Task: estimate the HSE06@PBE result for BaO6PbZr2 (Pmm2, no. 25).
Answer: theoretical minimum direct band gap 4.881 eV

Task: estimate the RPBE result for Hf3O8Sn (Pmm2, no. 25).
Answer: theoretical minimum direct band gap 2.801 eV

Q: What does r2SCAN give for MgSe2Zn (Cm, no. 8) (-0.8% isotropic strain within the (100) plane)?
A: The theoretical minimum direct band gap is 2.627 eV.

Q: What does PBE give for Si2GeSn (P-4m2) (-1.6% uniaxial strain along [110]) (remark: doubtful: the gap is so narrow that the bands may be crossed or inverted)?
A: The theoretical minimum direct band gap is 0.122 eV.